compound	space group	system	theory	result	experimental value
Ca4Lu2O7	P-1	-	DFT-r2SCAN	density 5.56 g/cm³; energy above competing phases 67 meV/atom; cohesive energy 6.24 eV/atom	-
ErCuW2O8	P2/c	-	DFT-r2SCAN	density 8.38 g/cm³; energy above competing phases 13 meV/atom	-
Fe5Pt2	I4/mmm	-	DFT-r2SCAN	density 12.27 g/cm³; energy above competing phases 85 meV/atom; cohesive energy 5.10 eV/atom; states at Fermi level 0.60 per eV per atom	-
Nd5Zn4I	P4/mmm	-	r2SCAN+rVV10	density 7.15 g/cm³; energy above competing phases 61 meV/atom; states at Fermi level 0.80 per eV per atom	-
YHf2Zr10C8O8	C2/m	-	DFT-r2SCAN	density 6.50 g/cm³; energy above competing phases 102 meV/atom; cohesive energy 7.54 eV/atom; states at Fermi level 0.11 per eV per atom	-
K2MgSiTe2Se2	P-42_1m	-	r2SCAN+rVV10	density 3.86 g/cm³; energy above competing phases 11 meV/atom; cohesive energy 3.40 eV/atom	-
YBe3N3	Pm-3n	-	DFT-r2SCAN	density 4.43 g/cm³; energy above competing phases 296 meV/atom; cohesive energy 5.39 eV/atom	-
calcium hexaborate	P2_13	-	DFT-r2SCAN	density 2.37 g/cm³; energy above competing phases 53 meV/atom; cohesive energy 6.66 eV/atom	CaB6O10 (P21/c): density = 2.546 g/cm³ (single crystal, X-ray density, X-ray diffraction)
Nb2Ga2GeSi	Pm	-	DFT-r2SCAN	density 7.44 g/cm³; energy above competing phases 6 meV/atom; cohesive energy 4.94 eV/atom; states at Fermi level 0.22 per eV per atom	-
DyHCl	P4/nmm	-	DFT-r2SCAN	density 6.41 g/cm³; energy above competing phases 239 meV/atom; states at Fermi level 0.45 per eV per atom	-
TmPt4In	F-43m	-	DFT-r2SCAN	density 16.40 g/cm³; energy above competing phases 123 meV/atom; states at Fermi level 0.59 per eV per atom	-
YThGe2	Cmcm	-	DFT-r2SCAN	density 7.53 g/cm³; energy above competing phases 21 meV/atom; cohesive energy 5.38 eV/atom; states at Fermi level 0.37 per eV per atom	-
TlScS2	P6_3/mmc	-	DFT-r2SCAN	density 5.61 g/cm³; energy above competing phases -21 meV/atom; cohesive energy 4.59 eV/atom	-
Ag8V7PoF48	C2/m	-	DFT-r2SCAN	density 3.97 g/cm³; energy above competing phases 20 meV/atom; cohesive energy 4.03 eV/atom	-
Fe3Co	P4/mmm	-	DFT-r2SCAN	density 8.17 g/cm³; cohesive energy 4.81 eV/atom; states at Fermi level 0.325 per eV per atom	-
Y6Ni16Ge7	Fm-3m	-	DFT-r2SCAN	density 7.86 g/cm³; energy above competing phases 48 meV/atom; cohesive energy 4.89 eV/atom; states at Fermi level 0.73 per eV per atom	-
WPt3	C2/m	-	DFT-r2SCAN	density 20.99 g/cm³; energy above competing phases 18 meV/atom; cohesive energy 6.54 eV/atom; states at Fermi level 0.62 per eV per atom	-
AgBeAlTe3	Cc	without spin polarization	r2SCAN+rVV10	density 5.30 g/cm³; cohesive energy 3.42 eV/atom	-
KCu7Mn4Ge4Se16	P1	-	DFT-HSE06	density 4.95 g/cm³; energy above competing phases 42 meV/atom	-
YBO3	R-3c	-	DFT-r2SCAN	density 4.13 g/cm³; energy above competing phases 32 meV/atom; cohesive energy 7.11 eV/atom	-
ScPdSn	P-62c	-	DFT-r2SCAN	density 7.70 g/cm³; energy above competing phases -37 meV/atom; cohesive energy 4.68 eV/atom; states at Fermi level 0.33 per eV per atom	-
LaAlN	P4/nmm	-	r2SCAN+rVV10	density 5.51 g/cm³; energy above competing phases 167 meV/atom; cohesive energy 5.37 eV/atom; states at Fermi level 0.33 per eV per atom	-
Ag2Al2TeSe3	C2	-	r2SCAN+rVV10	density 5.13 g/cm³; energy above competing phases 29 meV/atom; cohesive energy 3.68 eV/atom	-
LiMg6V6O13	R-3	-	DFT-r2SCAN	density 4.53 g/cm³; energy above competing phases 10 meV/atom; cohesive energy 5.59 eV/atom	-